HSE06 predicts that MgPa2O6 (C2/c) has a volume per atom of 12 Å³/atom.

the bands' velocities (r²SCAN, with PBEsol's spin-orbit correction) gives Li3Pt4Ge (lithium platinum germanide) (No. 229) (spin-orbit: if heavy) an ω_p (r2SCAN + SOC correction, if any) of 4.96 eV.

r2SCAN gives the (10-12) surface of ScHfB4 (P6/mmm) a surface energy σ of 2.8 J m-2.

Meep, on r²SCAN with the gap of HSE06 predicts that Au3Si4P4H (No. 36) has a WGP ER (λ = 248 nm) of 39.4 dB and a 248 nm transmittance as a wire-grid polarizer of 42 %.

r²SCAN, from the Fermi surface predicts that TlIn2S4 (thallium indium sulfide) (No. 227) has a mean plasma energy ħω_p of 2.54 eV.

r2SCAN predicts that Sc5MoTcC7 (scandium molybdenum technetium carbide) (No. 38) has a modulus of rigidity of 85 GPa and a Young's modulus E of 218 GPa.

Meep, on r²SCAN predicts that Ba2Ta5Nb10O32 (P1) has a WGP ER (λ = 248 nm) of 40.3 dB and a 248 nm transmittance as a wire-grid polarizer of 39 %.

r2SCAN predicts that a K6Mg3As4S16(411) slab (No. 220) (remark: perhaps lowered by a distortion) has a surface energy σ of 0.4 J m-2.